DFT results

When Si6GeC5 (Pm) is calculated with r2SCAN (remark: doubtful: it includes the strain energy of another functional's geometry), the energy of mixing from SiGe and SiC in the Pm structure is -52.66 meV/atom.